{"compound": "PdCrSb2", "system": "(10-10) film, about 7 Å thick, with P for the outermost Sb", "method": "PBE", "net magnetization [μB per atom]": 0.64}
{"compound": "HgZnSe2", "space_group": "P3m1", "method": "PBE", "lowest optical phonon frequency at Γ (imaginary shown as negative) [cm⁻¹]": 30.42}